DFT results

Calculations on the interface of GaAsSb (Sb fraction 0.125) with AlGaAs (Al fraction 0.5625) (substrate: GaAs(001)) with HSE06 with spin–orbit coupling yield a conduction band lineup (Al₀.₅₆₂₅Ga₀.₄₃₇₅As measured from GaAs₀.₈₇₅Sb₀.₁₂₅) of 0.356 eV, a valence band lineup (GaAs₀.₈₇₅Sb₀.₁₂₅ measured from Al₀.₅₆₂₅Ga₀.₄₃₇₅As) of 0.543 eV, a calculated band gap E_g of GaAs₀.₈₇₅Sb₀.₁₂₅ of 1.057 eV and a calculated band gap E_g of Al₀.₅₆₂₅Ga₀.₄₃₇₅As of 1.956 eV.

Calculations on the interface of In₀.₉₃₇₅Ga₀.₀₆₂₅P₀.₅₆₂₅Sb₀.₄₃₇₅ with In₀.₅Ga₀.₅P₀.₃₁₂₅Sb₀.₆₈₇₅ (substrate: GaSb(001)) with HSE06 with spin–orbit coupling yield a conduction band lineup (In₀.₅Ga₀.₅P₀.₃₁₂₅Sb₀.₆₈₇₅ measured from In₀.₉₃₇₅Ga₀.₀₆₂₅P₀.₅₆₂₅Sb₀.₄₃₇₅) of 0.113 eV, a valence band lineup (In₀.₉₃₇₅Ga₀.₀₆₂₅P₀.₅₆₂₅Sb₀.₄₃₇₅ measured from In₀.₅Ga₀.₅P₀.₃₁₂₅Sb₀.₆₈₇₅) of -0.231 eV, a calculated band gap E_g of In₀.₉₃₇₅Ga₀.₀₆₂₅P₀.₅₆₂₅Sb₀.₄₃₇₅ of 0.542 eV and a calculated band gap E_g of In₀.₅Ga₀.₅P₀.₃₁₂₅Sb₀.₆₈₇₅ of 0.424 eV.

Calculations on the interface of gallium nitride with AlGaN (Al fraction 0.125) (substrate: Al₀.₃₁₂₅Ga₀.₆₈₇₅N(0001)) with HSE06 with spin–orbit coupling yield a conduction band lineup (Al₀.₁₂₅Ga₀.₈₇₅N measured from GaN) of 0.137 eV, a calculated band gap E_g of GaN of 3.272 eV and a calculated band gap E_g of Al₀.₁₂₅Ga₀.₈₇₅N of 3.517 eV.

Calculations on the interface of β-(Al₀.₃₇₅Ga₀.₆₂₅)₂O₃ with β-Ga₂O₃ (substrate: β-AlGaO₃(010)) with a dielectric-dependent hybrid with spin–orbit coupling yield a conduction band lineup (β-Ga2O3 measured from β-(Al0.375Ga0.625)2O3) of -0.820 eV, a calculated band gap E_g of β-(Al0.375Ga0.625)2O3 of 6.045 eV and a calculated band gap E_g of β-Ga₂O₃ of 5.234 eV.